First-principles data

[r2SCAN meta-GGA] chromium at the Σ9 (221)[1-10] symmetric tilt grain boundary in bcc molybdenum, site of lowest segregation energy, one solute atom per 0.89 nm²: shortest Cr-Mo distance from the solute = 2.31 Å, Bader charge of the Cr solute = 0.04 e, Hirshfeld magnetic moment of the Cr solute = 0.00 μB, Voronoi volume of the Cr solute = 13.8 Å³